Simulation summary

B3 zinc oxide, +1.5% equibiaxial strain in (111) | r2SCAN meta-GGA | computed band gap 1.1 eV [experiment: unstrained ZnO (zinc blende, F-43m): band gap 3.27 eV]
N<sub>8</sub>Si<sub>3</sub>Sn<sub>3</sub> (Pm, monoclinic), +2.4% equibiaxial strain in (010) | r2SCAN meta-GGA | longest N–X distance (X = first-shell neighbor) 2.025 Å
Mo<sub>5</sub>Nb<sub>3</sub> (C2/m, monoclinic) | DFT (PBEsol) | density 9.840 g/cc | average nearest-neighbour interatomic distance 2.720 Å | lattice parameter a 10.53 Å | cell length b 8.919 Å | c 2.767 Å | conventional unit cell angle β 99.89 degrees
HfO<sub>8</sub>Si<sub>2</sub>Sn (Imm2, orthorhombic), -0.8% equibiaxial strain in (001) | r2SCAN meta-GGA | hole effective mass m<sub>h</sub>* harmonically averaged over directions 1.563 m₀ | strain energy 1.819 meV per atom | ⟨σ<sub>∥</sub>⟩ (tension positive) -3.217 GPa
Ge<sub>5</sub>Si<sub>3</sub> (P-43m, cubic) | MACE-MPA-0 (machine-learned potential) | G<sub>VRH</sub> 43.35 GPa | isotropic Young's modulus in the Voigt–Reuss–Hill (VRH) scheme 109.3 GPa | stiffness matrix element C11 117.2 GPa | stiffness matrix element C12 55.80 GPa | stiffness matrix element C44 54.63 GPa | Voigt-Reuss-Hill Poisson ratio ν<sub>VRH</sub> 0.261
MgSiO3 (C2/m) | DFT-LDA | B<sub>0</sub> 152 GPa [experiment: MgSiO3 (perovskite, Pnma): bulk modulus 247 GPa (single crystal, K' assumed 4, DAC single-crystal XRD)]
Ni<sub>3</sub>Pd (Cmmm, orthorhombic) | PET-OMat-S (machine-learned potential) | mean atomic volume 12 Å3/atom
YAlO3 (I4/mcm) | vdW-DF-cx | computed lowest direct bandgap 3.612 eV
CHfTa (P3m1, trigonal) | MACE-MPA-0 (machine-learned potential) | lowest zone-centre optic mode frequency (negative when imaginary) 104.5 1/cm
hcp palladium, +2% equibiaxial strain in (10-10) | GFN1-xTB (tight binding) | strain energy 1.795 meV per atom | ⟨σ<sub>∥</sub>⟩ (tension positive) 2.492 GPa
Bi2SbTe3 (P3m1) | revTPSS (remark: doubtful: it includes the strain energy of another functional's geometry) | enthalpy of formation -0.2 eV per atom
HfSi<sub>4</sub>Ta<sub>5</sub>Zr<sub>2</sub> (Cmm2, orthorhombic) | MACE-MPA-0 (machine-learned potential) | mean atomic volume 17 Å3/atom
ScTaO<sub>4</sub> (scandium tantalate) (Pnc2, orthorhombic), uniaxial strain ∥ [001]: -1.6% | MACE-MPA-0 (machine-learned potential) | lowest zone-centre optic mode frequency (negative when imaginary) 124.2 1/cm
Hg2Ge2N3Cl3 (R3) | r2SCAN+D3(BJ) | m<sub>e</sub>* 0.14 m₀
zinc-blende tantalum nitride (F-43m, cubic) | DFT (PBEsol) | density of electronic states g(E) within roughly 0.2 eV on either side of the Fermi level 0.628 states/eV per atom | average electron speed at the Fermi level 4.056 10⁵ m/s
CdBr<sub>2</sub> (cadmium bromide), 2D sheet | TPSS | IP 7.4 eV
CaCdSn (P-62m), +1.12% shear strain between [11-20] and [1-100] | DFT-LDA | computed band gap 0.0 eV
Fe4CoNi3 (I4/mmm), +3% uniaxial strain along [001] | DFT (PBEsol) | magnetization M 1.6 μB per atom
HfSSe (P3m1, trigonal) | PET-OMat-S+D3(BJ) (machine-learned potential) | enthalpy of formation -1.5 eV per atom
Bi<sub>4</sub>GeSnTe<sub>8</sub> (C2/m, monoclinic) | MACE-MPA-0 (machine-learned potential) | G<sub>VRH</sub> 8.36 GPa | isotropic Young's modulus in the Voigt–Reuss–Hill (VRH) scheme 23.31 GPa | Voigt-Reuss-Hill Poisson ratio ν<sub>VRH</sub> 0.395 | longitudinal acoustic velocity (polycrystalline average) 2.550 km/s | transverse elastic wave velocity in the polycrystal 1.064 km/s | Debye temperature derived from elastic moduli 111.8 K
AgHgNaO<sub>2</sub> (I4mm, tetragonal) | DFT (PBEsol) (remark: without LO-TO splitting) | highest-frequency Γ mode without LO–TO splitting 561 1/cm
CoIn<sub>2</sub>Ni (P4/mmm, tetragonal) | r2SCAN meta-GGA (remark: doubtful) | mean atomic volume 15 Å3/atom
C<sub>2</sub>TaTi (P4/mmm, tetragonal) | DFT (PBE) | enthalpy of formation -0.8 eV per atom
Ge<sub>3</sub>PdPt<sub>3</sub>Si (Pm, monoclinic), +0.8% equibiaxial strain in (010) | DFT (PBE) | density of electronic states g(E) within roughly 0.2 eV on either side of the Fermi level 0.275 states/eV per atom | strain energy 1.259 meV per atom | ⟨σ<sub>∥</sub>⟩ (tension positive) 1.461 GPa